Simulation summary

At the rVV10 level, ordered BiI<sub>0.5</sub>Br<sub>2.5</sub> (space group P1) shows a mean electron effective mass of 0.59 m_e.

At the rev-vdW-DF2 level, W<sub>4</sub>S<sub>4</sub>TeSe<sub>3</sub> (space group Cm) shows a mean electron effective mass of 0.43 m_e.

At the DFT (PBEsol) level, InAl<sub>5</sub>PAs<sub>5</sub> (space group Cm) (remark: doubtful) shows a mean electron effective mass of 0.31 m_e.

At the EV93 level, Sr<sub>2</sub>ZnO<sub>2</sub>I<sub>2</sub> (space group I4/mmm) shows a mean electron effective mass of 0.39 m_e.

According to HSE06+D3, CaZnAsCl (space group R-3m) has a mean electron effective mass of 0.17 m_e.

At the DFT-LDA level, Li<sub>12</sub>As<sub>2</sub>BiP (space group Imm2) (remark: doubtful: the gap is so narrow that the bands may be inverted) shows a mean electron effective mass of 0.27 m_e.

At the MS0 level, Cd2SnGeP4 (space group I-4) shows a mean electron effective mass of 0.09 m_e.

According to DFT (PBEsol), Na3Sr2CaSb2Bi (space group Amm2) has a mean electron effective mass of 0.10 m_e.